gas-phase reaction SiH(NMe2)3 → SiH2(NMe2)2 + MeN=CH2 by ωB97M(2)//PBE0-D3(BJ) (remark: not checked against measurements) -> reaction enthalpy at 298 K 164.5 kJ/mol
Se vacancy with added 2 H near the interface of amorphous HfO2 on monolayer WSe2, 1.6 Å from interface 1, on the WSe2 monolayer side by HSE06+D3(BJ) (remark: one site in one model) -> net spin moment (charge state -4) 0.00 μB
monoclinic hafnium(IV) oxide, Au interstitial, charge +2, spin 1/2, about Ci symmetry, nucleus: O with 3 Hf at 2.03 to 2.14 Å, 4.75 Å from the atom with the most spin, mean of 2 alike by PBEsol on HSE06 geometries (remark: this charge is never the stable one) -> isotropic ¹⁷O hyperfine coupling a -2.48 MHz, axial ¹⁷O hyperfine coupling b (A∥ = a + 2b) -1.52 MHz, quadrupole coupling eQVzz/h of ¹⁷O 0.49 MHz, net spin on the atom (in its Voronoi cell) 0.010 electrons
AlN(10-10), with one NH2 on each top Al and one H on each top N, reaction N-AlMeCl* + H → N-AlCl(CH2)* + H2 (hydrogen abstraction by a radical; following N-H* + AlMe2Cl → N-AlMeCl* + CH4; the grafted Al is bonded to one N and one NH2 of the surface), 0.93 nm² cell by HSE06-D3(BJ)//r2SCAN+rVV10 -> calculated gap of the thin slab with its surface states (before the step) 4.94 eV, highest occupied level of the slab (before the step, relative to vacuum) -6.44 eV, lowest unoccupied level of the slab (before the step, relative to vacuum) -1.50 eV, calculated gap of the thin slab with its surface states (at the transition state) 3.09 eV, calculated gap of the thin slab with its surface states (after the step, with any gaseous product gone) 3.56 eV, highest occupied level of the slab (after the step, with any gaseous product gone, relative to vacuum) -6.01 eV
Pca2₁ Hf0.5Zr0.5O2 with 6.25% Nb on cation sites and 3.12% N on anion sites, zero pressure, one Hf15Zr15Nb2O62N2 SQS by r2SCAN (remark: not checked against measurements) -> calculated band gap (counting any defect levels) 3.58 eV
wurtzite Al0.67Sc0.33N alloyed with La at 12.5% of the cation sites, zero pressure, one Al26Sc16La6N48 SQS by r2SCAN (remark: the same calculation in r2SCAN+rVV10 missed its lab check) -> electromechanical coupling kt² 13.3 %
a Ge dangling bond (backed by two O and one Ge) near the interface of GeO2 on Ge(001) (model 2), 1.1 Å into the amorphous GeO2 from interface 1, total charge 0, reaction: Ge• + H2 → Ge-H + H by r2SCAN (remark: one path at one site in one model; not checked against measurements) -> forward barrier 1.33 eV
gas-phase reaction Ti(NMe2)3(OSiH3) → Ti(NMe2)3 + OSiH3 by PBE0-D3(BJ) (remark: not checked against measurements) -> bond dissociation enthalpy at 298 K 502.5 kJ/mol, reaction entropy at 298 K and 1 bar 162 J/(mol K)